Computed values

We ran HSE06 on tetragonal InAg2Gd2 (P4/mbm) (with the lattice vectors of Gd2Ni2In) and found that its DOS near EF (about ±0.2 eV) is 0.439 states/eV per atom, its spin polarization near the Fermi level is -8.87 % and its maximum local spin moment is 7.196 Bohr magnetons.
We ran HISS on Au2CuIn4 (R-3m) and found that its DOS near EF (about ±0.2 eV) is 0.324 states/eV per atom.
We ran r2SCAN+rVV10 on trigonal SnSiTe3 (P-31m) (under biaxial strain of -0.75% in the (0001) plane) and found that its DOS near EF (about ±0.2 eV) is 0.368 states/eV per atom, its elastic strain energy is 0.814 meV per atom and its average in-plane stress (tensile positive) is -0.574 GPa.
We ran r2SCAN on trigonal MoRu2TiN4 (P-3m1) (under an applied pressure of 3 GPa) and found that its DOS near EF (about ±0.2 eV) is 0.800 states/eV per atom.
We ran PBEsol+SOC on tetragonal Al4Nb2Y (I4/mmm) and found that its DOS near EF (about ±0.2 eV) is 0.559 states/eV per atom.
When α-MoB2 (P6/mmm) (-1.5% biaxial strain in the (11-20) plane) is calculated with r2SCAN-L, the DOS near EF (about ±0.2 eV) is 0.497 states/eV per atom, the average Fermi velocity is 6.388 10⁵ m/s, the elastic strain energy is 8.338 meV per atom and the average in-plane stress (tensile positive) is -9.822 GPa.
We ran PBEsol+U on GdAuAl4Ge2 (R-3m) and found that its DOS near EF (about ±0.2 eV) is 0.211 states/eV per atom, its spin polarization near the Fermi level is 8.00 % and its maximum local spin moment is 6.935 Bohr magnetons.
We ran r2SCAN on orthorhombic Al2GaCo (Cmcm) and found that its DOS near EF (about ±0.2 eV) is 0.364 states/eV per atom, its shear modulus (VRH average) is 61.19 GPa, its Young's modulus (Voigt–Reuss–Hill average) is 157.2 GPa, its Hill-averaged Poisson ratio is 0.284, its longitudinal acoustic velocity (polycrystalline average) is 6.080 km s⁻¹ and its transverse wave speed cT in a polycrystalline solid is 3.338 km s⁻¹.
When tetragonal ZnAuY4 (P4/mmm) is calculated with AM05, the DOS near EF (about ±0.2 eV) is 1.407 states/eV per atom.
When orthorhombic CrGeO3 (Pmma) (FM) is calculated with MS-PBEl, the DOS near EF (about ±0.2 eV) is 0.236 states/eV per atom, the spin polarization near the Fermi level is 68.49 % and the maximum local spin moment is 3.583 Bohr magnetons.
When orthorhombic NiPtRhOs (Pmmm) (under biaxial strain of +2.4% in the (010) plane) is calculated with PBEsol, the DOS near EF (about ±0.2 eV) is 1.556 states/eV per atom, the average Fermi velocity is 2.845 10⁵ m/s, the elastic strain energy is 21.09 meV per atom and the average in-plane stress (tensile positive) is 9.944 GPa.
We ran PBEsol on tetragonal ZrInN2 (P4/mmm) (with the lattice vectors of YZrN2) and found that its DOS near EF (about ±0.2 eV) is 0.292 states/eV per atom, its average Fermi velocity is 7.761 10⁵ m/s, its shear modulus (VRH average) is 70.78 GPa, its Young's modulus (Voigt–Reuss–Hill average) is 186.7 GPa, its elastic stiffness coefficient c11 is 296.6 GPa and its elastic stiffness coefficient c12 is 88.18 GPa.
When rhombohedral CrCu2Cl6 (R3) is calculated with vdW-DF2, the DOS near EF (about ±0.2 eV) is 0.878 states/eV per atom, the spin polarization near the Fermi level is 84.15 % and the maximum local spin moment is 2.764 Bohr magnetons.
We ran AM05 on Ti2C (P-3m1) and found that its DOS near EF (about ±0.2 eV) is 0.789 states/eV per atom and its average Fermi velocity is 2.384 10⁵ m/s.
We ran mBEEF on orthorhombic Ga2ZnEu (Cmcm) and found that its DOS near EF (about ±0.2 eV) is 0.468 states/eV per atom, its spin polarization near the Fermi level is 44.53 % and its maximum local spin moment is 6.710 Bohr magnetons.
When trigonal TaTiNb2C4 (P3m1) is calculated with HSEsol+SOC (remark: doubtful), the DOS near EF (about ±0.2 eV) is 0.338 states/eV per atom.
We ran WC on tetragonal AgNbGe2 (P4/nmm) and found that its DOS near EF (about ±0.2 eV) is 0.354 states/eV per atom.
We ran LDA on hexagonal Pd2Si (palladium silicide) (P63/mmc) and found that its DOS near EF (about ±0.2 eV) is 0.461 states/eV per atom.
We ran r2SCAN+rVV10 on rhombohedral Pt2Ge3Se5 (R-3m) (under an applied pressure of 12 GPa) (remark: doubtful) and found that its DOS near EF (about ±0.2 eV) is 0.367 states/eV per atom.
We ran PBEsol on hexagonal PtZr3Hf3Sb2 (P-62m) (under biaxial strain of -1% in the (11-20) plane) and found that its DOS near EF (about ±0.2 eV) is 0.573 states/eV per atom, its elastic strain energy is 3.021 meV per atom and its average in-plane stress (tensile positive) is -2.341 GPa.
When AuCd-type PtMo is calculated with r2SCAN+rVV10, the DOS near EF (about ±0.2 eV) is 0.660 states/eV per atom and the average Fermi velocity is 3.996 10⁵ m/s.
We ran TM on trigonal Sn3S5Te (P3m1) and found that its DOS near EF (about ±0.2 eV) is 0.179 states/eV per atom.
We ran v2-sregTM on tetragonal TaTi5Sb2 (P-4m2) (-1% axial strain in the [001] direction) (remark: doubtful: the average over energy may be far from the value at the Fermi level itself, and can even change the other way) and found that its DOS near EF (about ±0.2 eV) is 1.545 states/eV per atom.
When tetragonal Ir6CrMo (P4/mmm) is calculated with LDA, the DOS near EF (about ±0.2 eV) is 0.669 states/eV per atom, the spin polarization near the Fermi level is 40.94 % and the maximum local spin moment is 1.959 Bohr magnetons.